First-principles data

[DFT-r2SCAN] LiTiNb2In2 in P4mm, no. 99: total magnetic moment per atom = 0.00 μ_B/atom
[DFT-r2SCAN] Hg2SnSe4 in I-42m, no. 121: total magnetic moment per atom = 0.00 μ_B/atom
[DFT-PBE] Ba2IrB in P21/c, no. 14: total magnetic moment per atom = 0.00 μ_B/atom
[r²SCAN+rVV10] KYAs2O7 in C2, no. 5: total magnetic moment per atom = 0.00 μ_B/atom
[DFT-r2SCAN] ScIrSn in P-62m, no. 189: total magnetic moment per atom = 0.00 μ_B/atom
[r²SCAN+rVV10] RbYSe2 in R-3m, no. 166: total magnetic moment per atom = 0.00 μ_B/atom
[DFT-r2SCAN] SnNbSe2 in P-6m2, no. 187: total magnetic moment per atom = 0.00 μ_B/atom
[DFT-PBEsol] TaB in Pnma, no. 62: total magnetic moment per atom = 0.00 μ_B/atom
[DFT (LDA)] AuBiSbAs5P8 in Pnma, no. 62: total magnetic moment per atom = 0.00 μ_B/atom
[DFT-r2SCAN] TiSnSb in Fmmm, no. 69: total magnetic moment per atom = 0.00 μ_B/atom
[DFT-r2SCAN] Cu2GeTe2 in P-3m1, no. 164: total magnetic moment per atom = 0.00 μ_B/atom
[DFT-r2SCAN] GeF3 in P21/c, no. 14: total magnetic moment per atom = 0.00 μ_B/atom
[DFT-r2SCAN] Zr2ZnGa5 in I4/mmm, no. 139: total magnetic moment per atom = 0.00 μ_B/atom
[DFT-r2SCAN] Lu6YOs3 in P63mc, no. 186: total magnetic moment per atom = 0.00 μ_B/atom
[r²SCAN+rVV10] Ag2TiOF4 in Pnma: total magnetic moment per atom = 0.00 μ_B/atom
[DFT-r2SCAN] YNi2GeP in I4mm, no. 107: total magnetic moment per atom = 0.00 μ_B/atom